Calculated properties

With vdW-DF, we obtain for Nb5Ge (Cmmm) (remark: doubtful: it includes the strain energy of another functional's geometry) a formation energy of -0.09 eV per atom.

With mBEEF, we obtain for Sn<sub>V</sub> in karelianite (V<sub>2</sub>O<sub>3</sub>) (1 out of 16) (remark: doubtful: it includes the strain energy of another functional's geometry) a substitution energy of 3.05 eV.

Calculations on ordered Sn<sub>0.25</sub>Ge<sub>0.75</sub> (R-3, no. 148) with PET-OMat-S (machine-learned potential) yield a formation energy of 0.11 eV per atom.

With r2SCAN+rVV10, we obtain for the Sc<sub>3</sub>RhAl<sub>3</sub>Si<sub>2</sub>(10-10) surface (P-62m, no. 189) (22.8-Å-thick slab) a density of states within about 0.2 eV of the Fermi level of 0.345 states/eV per atom.

Calculations on the Ag<sub>2</sub>GeSTe<sub>2</sub>(1 0 0) surface (Cmc2<sub>1</sub>, no. 36) (19.5-Å-thick slab) with DFT (r2SCAN) yield an electron affinity of 4.57 eV.

Calculations on a neutral V-on-Sr antisite in SrAgVO4 (P21/m) (28-atom cell, from the pure elements) with hybrid DFT (HSE06) (remark: doubtful: it includes the strain energy of another functional's geometry) yield a formation energy of 2.94 eV.

Calculations on Ge<sub>P</sub> (site 3 of 10) in SrSi<sub>7</sub>P<sub>10</sub> (P1, no. 1) (1 out of 20) with DFT (r2SCAN) yield a substitution energy of 1.50 eV.

With DFT (PBEsol), we obtain for P<sub>N</sub> (site 2 of 4) in Ti<sub>2</sub>W<sub>5</sub>C<sub>3</sub>N<sub>4</sub> (P3m1, no. 156) (25% P substitution) a density of states within about 0.4 eV of the Fermi level of 0.380 states/eV per atom.